* lone Ru adatom at a step of W(110) whose edge runs along a close-packed row: RPBE energy change on moving from the terrace to the foot of the step 0.004 eV
* clean germanium (001) surface with a 2×1 reconstruction, reaction Ga (second layer) + Ge (top layer) → Ga (top layer) + Ge (second layer) (direct exchange between the top two layers; the two bonded atoms swap places directly, with no adatom or vacancy to help), 2.56 nm² cell: HSE06-D3(BJ)//r²SCAN+rVV10 (remark: not checked against measurements) reaction energy -0.24 eV, best-site reaction energy to the product, among the sites sampled -0.43 eV
* aqueous cleavage of the Si-Si bond of SiF-Si at a corner of a ten-atom cage cut from silicon and capped with H, as on a (111) face (a cluster model of silicon) by water, 3 further explicit waters, in pure water, associative path: ωB97M-V/SMD//B3LYP-D4 (remark: this method missed its lab check; a lower path may exist) gas-phase electronic energy component of the Gibbs free energy of activation at 25 °C 125.7 kJ/mol, continuum solvation component of the Gibbs free energy barrier at 25 °C -64.9 kJ/mol, ZPE contribution to ΔG‡ at 25 °C -2.5 kJ/mol, thermal enthalpy term ΔH‡_therm of the Gibbs energy of activation at 25 °C 1.5 kJ/mol, entropic contribution (−TΔS‡) to the Gibbs free energy of activation at 25 °C 41.7 kJ/mol
* amorphous In-Ga-Zn oxide (In:Ga:Zn = 1:3:2), O atom (bonded to 2 Ga and 1 Zn at 1.82 to 2.00 Å), defect-free, quenched sample 3: DFT-r2SCAN (remark: such values missed their lab check; a learned potential made the glass) NQCC C_Q for ¹⁷O 4.82 MHz, electric-field-gradient (EFG) asymmetry η 0.77
* Si(100)-(2×1) slab fully Br-capped at the dimers, one Br per dimer atom, etch step (*Si)2SiBr2 + Br(g) → (*Si)SiBr3 + *Si• (Br• breaking the Si-Si back bond; once the site has reacted with 1 Br2), 1.18 nm² cell: r²SCAN+rVV10 (remark: not checked against measurements; includes the strain of a crowded layer; one ligand starts as a bridge to another atom; other bonds change too; without the halogen atom's spin-orbit coupling) reaction energy from the separated reactants to the product -0.68 eV
* Ta (tantalum metal) (No. 229), random distribution of interstitial nitrogen, 6.0 per 100 lattice sites: DFT-PBEsol density 16.8 g/cm³, volumetric strain with respect to the ideal crystal with an equal number of sites (error bar of at least 0.5 percentage points) 2.3 %
* 4H-silicon carbide, substitutional F impurity at the C site (F_C), on the quasi-cubic site of C, net spin 1 μB at charge +2 and 0 μB at charge +1: DFT-r2SCAN (remark: one charge is never the lowest (negative U)) configuration coordinate displacement ΔQ for the +2/+1 transition 2.82 amu^½ Å, maximum atomic displacement between charge states +2 and +1 0.33 Å
* a-InGaO (In:Ga = 1:1), H atom (neighbours Ga at 1.98 Å (which has 3 O); nearest O at 2.51 and 2.60 Å; H at 0.843 Å) at an O vacancy holding two H (charge +1; as H2; the missing O was bonded to 3 Ga; nearest metals Ga at 1.8 Å, Ga at 2.2 Å, Ga at 2.3 Å, Ga at 3.3 Å and In at 3.4 Å): LAK on r²SCAN geometries (remark: a learned potential made the glass; it may ionize in a larger cell; this form is never the stable one in HSE06) s-orbital spin population in the atom's PAW sphere 0.013 electrons